Computed values

crystal & symmetry & theory & bulk modulus [GPa] \\
\hline
monoclinic Ti$_2$VO$_5$ (titanium vanadium oxide) & #9 & r2SCAN+U & 187 \\
La3Al5O12 & Ia-3d & DFT (r2SCAN) & 172 \\